half-Heusler ScNiSb (F-43m) was studied in DFT (PBE) (remark: doubtful: the gap is so narrow that the bands may be inverted), where its hole mass (harmonic mean over directions) equals 0.341 m_e.
B2NP (P3m1) (-0.5% uniaxial deformation along [1-100]) was studied in DFT-LDA (remark: without LO-TO splitting), where its highest zone-center phonon equals 1005 cm-1.